Calculated properties

Formula	Space group	System	Method	Volume [Å³/atom]
Al₅PdY	P4/mmm	-1% uniaxial strain along [100]	HSE	18
ZnSnO₃ (zinc metastannate)	I4/mcm	-	rigid-ion Morse (force field)	12